DFT results

tetragonal Ba₂IrPdN (P4/mmm)
functional: r²SCAN+rVV10
imaginary dielectric function ε_2 (interband only) at 0.5 eV: 12
imaginary dielectric function ε_2 (interband only) at 0.75 eV: 12
imaginary dielectric function ε_2 (interband only) at 1 eV: 11
imaginary dielectric function ε_2 (interband only) at 1.25 eV: 10
imaginary dielectric function ε_2 (interband only) at 1.5 eV: 9.9
imaginary dielectric function ε_2 (interband only) at 2 eV: 13

CsRbC2 (Pnma)
functional: r2SCAN
⟨q_Bader⟩(Cs): 0.80 e
⟨q_Bader⟩(Rb): 0.80 e
⟨q_Bader⟩(C): -0.80 e

C8H10O4 (P-1)
functional: r²SCAN+rVV10
electron effective mass for density of states calculations: 3.8 m_e
300 K effective density of conduction-band states N_C: 1.9e+20 cm⁻³
energy difference between the first and second conduction bands: 2.36 eV
effective mass (holes): 2.0 m_e
hole DOS effective mass: 2.9 m_e
effective density of states in the valence band at 300 K: 1.2e+20 cm⁻³

monoclinic Tl₃Cr₂PuS₆ (C2/m)
functional: r2SCAN
magnetic moment: 0.9 μB per atom